DFT results

Mo(cyclo[CCHCHCHCH])Cp adsorbed on Mo/N-terminated β-Mo2N(001) was studied in rev-vdW-DF2, where its longest molybdenum-carbon bond length in the adsorbate equals 2.42 Å.